CsYHgSe3 [Cmcm], +1.5% uniaxial strain along [010], other dimensions held by rSCAN => calculated minimum direct band gap 1.805 eV; vs experiment: unstrained CsYHgSe3 (orthorhombic, Cmcm): band gap 2.54 eV (single crystal, (001) face, measured on (001) crystal face)
K4ThO4 [C2/m] by SCAN (remark: doubtful: it includes the strain energy of another functional's geometry) => ΔHf -2.3 eV/atom
IAtCl2 [P-1, no. 2], at 1.5 GPa by TM => calculated minimum direct band gap 0.763 eV
C6Cl4O2 [P21/c], +1.5% biaxial strain in the (001) plane by r2SCAN+D3(BJ) => ΔE vs. the undeformed cell 0.318 meV per atom, average in-plane stress (tensile positive) 0.198 GPa
Ca2Ru3O8 [C2/m, no. 12] by MACE-MPA-0 (machine-learned potential) => Hill shear modulus 35.69 GPa, isotropic Young's modulus in the Voigt–Reuss–Hill (VRH) scheme 97.09 GPa, Poisson's ratio from the Hill-averaged bulk and shear moduli 0.360, isotropic aggregate VP 5.660 km s⁻¹, transverse sound velocity vt of the polycrystalline aggregate 2.646 km s⁻¹, Debye characteristic temperature from elastic data 379.0 K
CrCl3 [Pm-3m], on the lattice of MoCl3 by PBEsol => electronic density of states near the Fermi level (within about 0.2 eV) 1.285 states/eV per atom, ⟨vF⟩ 1.556 10⁵ m/s, spin polarisation in the vicinity of the Fermi level 99.64 %, maximum atom-resolved spin moment 2.687 Bohr magnetons; vs experiment: unstrained CrCl3 (hexagonal): ordered moment 2.7 μB (for Cr, neutron diffraction)
Heusler TiCo2Ga by GAM => elastic stiffness constant C12 118.7 GPa, elastic stiffness constant C44 139.4 GPa, maximum atom-resolved spin moment 0.738 Bohr magnetons, Poisson's ratio from the Hill-averaged bulk and shear moduli 0.235, isotropic aggregate VP 6.286 km s⁻¹, transverse sound velocity vt of the polycrystalline aggregate 3.698 km s⁻¹
LaOs2In2B [P4/mmm, no. 123] by BEEF-vdW => cell volume per atom 19 Å³ per atom